DFT results

r²SCAN gives tetragonal Sr2Pd4As3Pb (No. 115) ((110) plane strained biaxially by -0.75%) (remark: doubtful) an energy relative to the unstrained cell of 0.832 meV/atom.

PET-OMAD-S (machine-learned potential) predicts that RbPbBi (P63mc) (+1% biaxial strain in the (11-20) plane) has an energy relative to the unstrained cell of 0.557 meV/atom and a mean in-plane stress, positive in tension of 0.223 GPa.

PET-MAD-S 1.6 (machine-learned potential) predicts that rhombohedral TaV2C2 (No. 166) ((11-20) plane strained biaxially by +1.6%) has an energy relative to the unstrained cell of 9.296 meV/atom and a mean in-plane stress, positive in tension of 8.137 GPa.

MACE-MPA-0 (machine-learned potential) gives LiHTe (Pmc21) (+2.25% biaxial strain in the (100) plane) an energy relative to the unstrained cell of 1.311 meV/atom and a mean in-plane stress, positive in tension of 0.358 GPa.

CHGNet 0.3.0 (machine-learned potential) predicts that rutile magnesium fluoride (No. 136) ((110) plane strained biaxially by +2%) has an energy relative to the unstrained cell of 5.283 meV/atom and a mean in-plane stress, positive in tension of 3.602 GPa.

SevenNet-0 (machine-learned potential) predicts that tetragonal Rb3NiO2 (No. 136) (+0.75% strain applied along the [110] axis) has an energy relative to the unstrained cell of 0.181 meV/atom and a uniaxial stress, positive in tension of 0.301 GPa.

MACE-MPA-0 (machine-learned potential) gives Ga5Al3P8 (Amm2) (-3% uniaxial strain along [001]) an energy relative to the unstrained cell of 4.278 meV/atom and a uniaxial stress, positive in tension of -2.129 GPa.

DFT-LDA gives monoclinic Ge4SeTe3 (No. 6) (-1.6% strain applied along the [100] axis) an energy relative to the unstrained cell of 1.363 meV/atom and a uniaxial stress, positive in tension of -0.996 GPa.

r²SCAN gives tetragonal CdHg3Te4 (No. 121) ((100) plane strained biaxially by -2%) an energy relative to the unstrained cell of 3.373 meV/atom and a mean in-plane stress, positive in tension of -0.787 GPa.

BEEF-vdW gives trigonal W2Mo2S5Te3 (No. 156) (-2.4% strain applied along the [11-20] axis) an energy relative to the unstrained cell of 7.032 meV/atom and a uniaxial stress, positive in tension of -4.339 GPa.

CHGNet 0.3.0 (machine-learned potential) gives monoclinic La4Zn4Al3In (No. 6) (-0.75% strain applied along the [100] axis) an energy relative to the unstrained cell of 0.075 meV/atom and a uniaxial stress, positive in tension of -0.134 GPa.

AM05 gives tetragonal Li5HCl4 (No. 139) (uniaxially strained by +2% along [110], zero transverse strain) an energy relative to the unstrained cell of 1.051 meV/atom and a uniaxial stress, positive in tension of 1.042 GPa.

r²SCAN-L gives alpha-tungsten trioxide (No. 130) (+3.6% strain applied along the [100] axis) an energy relative to the unstrained cell of 7.257 meV/atom and a uniaxial stress, positive in tension of 5.118 GPa.

GGA-PBEsol gives trigonal Ag3AlGa2S6 (No. 159) (+0.8% strain applied along the [11-20] axis) an energy relative to the unstrained cell of 0.271 meV/atom and a uniaxial stress, positive in tension of 0.643 GPa.

GGA-PBEsol gives orthorhombic PbCd4Se5 (No. 44) (-3% strain applied along the [001] axis) an energy relative to the unstrained cell of 1.385 meV/atom and a uniaxial stress, positive in tension of -0.428 GPa.

r²SCAN gives beta-Ge3N4 (P63/m) (+1% biaxial strain in the (11-20) plane) an energy relative to the unstrained cell of 2.600 meV/atom and a mean in-plane stress, positive in tension of 3.527 GPa.